When InAl3P2Sb2 (space group P-4m2) is calculated with DFT (PBEsol), the electron effective mass is 0.23 electron masses.
We ran rVV10 on Ga4Se5S (space group Cm) (remark: doubtful: the gap is so narrow that the bands may be inverted) and found that its electron effective mass is 0.06 electron masses.
We ran r2SCAN meta-GGA on AlB4N5 (space group R3m) and found that its electron effective mass is 0.49 electron masses.
When Bi2SeO6 (space group Ccce) is calculated with DFT-LDA, the electron effective mass is 0.46 electron masses.